First-principles data

Formula & Space group & Case & Theory & Remark & Result \\
\hline
fluorite-type cobalt disilicide & Fm$\bar{3}$m, #225 & -1% biaxial strain in the (001) plane & SevenNet-0 (machine-learned potential) & without LO-TO splitting & highest Γ-point phonon frequency 326 1/cm \\
SrNi2As2 & I4/mmm & +3% biaxial strain in the (001) plane & GGA-PBEsol & - & DOS within ~0.2 eV of E$_{F}$ 0.549 states/eV per atom \\